DFT results

| Formula | Case | Method | Remark | Segregation energy at the most stable site, relative to a substitutional site in bulk Au (negative = favorable segregation) [eV] |
|---|---|---|---|---|
| Sn at the Σ7 (321)[-111] symmetric tilt grain boundary in fcc Au | one solute atom per 0.95 nm² | RPBE | the same calculation in r2SCAN missed its lab check | -0.39 |